Computed values

| Compound | Symmetry | System | Functional | Density of states within about 0.4 eV of the Fermi level [states/eV per atom] |
|---|---|---|---|---|
| A15 V3Sn | Pm-3n | Mo substituting for V, 8.33% Mo | AM05 | 1.277 |